First-principles data

compound & symmetry & system & functional & result \\
\hline
wurtzite AlN & P63mc & Ge on Al's site next to a vacancy of N, charge -3, spin 1/2, about Cs symmetry, nucleus: Al with 3 N at 1.91 to 1.92 Å and 1 Ge at 2.37 Å, 2.37 Å from the atom with the most spin & PBEsol on HSE06 geometries & ²⁷Al nuclear quadrupole coupling constant (NQCC) -4.17 MHz; spin density integrated over the atom's Voronoi cell 0.031 electrons \\
θ-aluminium oxide & - & F on the O site complexed with F on the O site, charge -1, spin 1/2, on the O site with 3 Al at a mean 1.83 Å and the O site with 3 Al at a mean 1.79 Å, about C1 symmetry, nucleus: Al with 3 O at 1.79 to 1.85 Å and 1 Al at 2.46 Å, 2.46 Å from the atom with the most spin & HSE06 hybrid DFT & ²⁷Al nuclear quadrupole coupling constant (NQCC) 12.9 MHz; η$_{EFG}$ 0.77; spin density integrated over the atom's Voronoi cell 0.158 electrons; s-orbital spin population in the atom's PAW sphere 0.028 electrons; PAW-sphere p spin population of the atom 0.033 electrons; d-orbital spin population in the atom's PAW sphere 0.013 electrons \\